DFT results

An inhibitor layer of aniline (bound by aniline + OH* → C6H6N* + H2O) on amorphous HfO$_{2}$ surface with an OH density of 6.7 nm⁻² (0.8 molecules per nm² in a 1.19 nm² surface cell) was studied in r2SCAN+rVV10 (remark: one patch of a glass that a learned potential made), where its slab HOMO energy vs. vacuum equals -4.82 eV and its E$_{CBM}$ − E$_{vac}$ of the slab equals -1.47 eV. Within r²SCAN, a Cu$_{Si}$ center in 4H-CSi (Wyckoff 2b site, 4-fold coordinated by C, mean neighbour distance 1.89 Å) (remark: the spin is unsure) is found to have a number of unpaired electrons in the 0 charge state of 3, a number of unpaired electrons in the -1 charge state of 2, a number of unpaired electrons in the -2 charge state of 1, a number of unpaired electrons in the -3 charge state of 0.0, a Cu local moment for q = 0 (PAW sphere) of 0.67 Bohr magnetons and a Cu local moment for q = -1 (PAW sphere) of 0.55 Bohr magnetons.